Computed values

With r2SCAN+D3(BJ), we obtain for FLuSe [P-6m2, #187] a relative energy E_rel (reference: P4/nmm structure) of 6.06 meV/atom.
Calculations on GeTiV [P-62m, #189] with PBEsol+SOC (remark: doubtful: it includes the strain energy of another functional's geometry) yield a relative energy E_rel (reference: P4/nmm structure) of 110.0 meV/atom.